Simulation summary

Task: estimate the hybrid DFT (HSE06) result for missing O atom near the interface of amorphous La₂O₃ with amorphous SiO₂ (4.6 Å from interface 2 in a-SiO₂, coordinated by 2 Si) (remark: one site in one model; a metastable level; includes a wider rearrangement of the stack; not converged with the cell's size; this method missed its lab check; includes rebonding).
Answer: vertical CTL (+1 → 0) referenced to the VBM of a-La₂O₃ 4.68 eV, energy gained by relaxing the defect in charge state 0 from the geometry of charge state +1 4.55 eV and offset ΔQ of the potential energy minima in the configuration coordinate diagram, +1/0 26.3 amu^½ Å